Q: What does PBE+U give for CaCr2B2O7 (space group No. 167)?
A: The magnetic moment is 0.00 μB/atom.

Q: What does DFT (PBEsol) give for CoNiSi2 (space group No. 25)?
A: The magnetic moment is 0.07 μB/atom.

Task: estimate the DFT (PBEsol) result for CdMnSeTe (space group No. 160) (spins alternating (10-10) planes).
Answer: magnetic moment 0.00 μB/atom

Q: What does DFT (PBEsol) give for PbBiFeTiO6 (space group No. 44) (-1% biaxial strain in the (100) plane)?
A: The magnetic moment is 0.50 μB/atom.